{"compound": "gas-phase proton-transfer reaction GeH₃OCH₃ + CH₃OH → GeH₂(OCH₃)₂ + H₂", "method": "ωB97X-D3(BJ)", "activation entropy at 298 K and 1 bar relative to the separated reactants on the singlet surface [J/(mol K)]": -166.9, "ΔZPVE from the separated reactants to the singlet TS [kJ mol⁻¹]": -5.7}
{"compound": "BAs", "space_group": "F4̄3m", "system": "Si_B substitutional defect at a 30° Shockley partial with B core, Burgers vector 1/6⟨112⟩, line along ⟨110⟩, glide plane (111), core structure: glide set, with its core atoms paired along the line, one defect per 13.5 Å of line", "method": "HSE06 on r²SCAN geometries", "remark": "the same calculation in r2SCAN missed its lab check in Si; includes the potential of a charged line, which depends on the cell", "binding energy to the dislocation in charge state +1 (positive = attractive) [eV]": 1.01}
{"compound": "4-cation-layer rutile (P42/mnm) GeO₂(110) slab in vacuum", "system": "cell: 2×1, cell area: 36 Å², NH₃ uptake: 2 per face per cell", "method": "r²SCAN on r²SCAN+rVV10 geometries", "remark": "not checked against measurements", "E_surf (mean of both faces, relative to the crystal and free NH3 at 0 K) [J/m²]": -0.07, "total energy referenced to the bulk P42/mnm rutile phase and isolated NH₃ molecules (T = 0 K) [meV per cation]": -20.5, "ΔE per adsorbed NH₃ with respect to the clean film (negative when adsorption is favored) [eV]": -1.375}
{"compound": "(411) W surface", "space_group": "Im3̄m", "system": "stepped surface with (211) terraces, unreconstructed", "method": "r²SCAN+rVV10 on rescaled PBEsol geometries", "remark": "not checked against measurements", "vacuum work function [eV]": 4.16, "experiment": "work function = 4.4 eV ((411) face, annealed tip)"}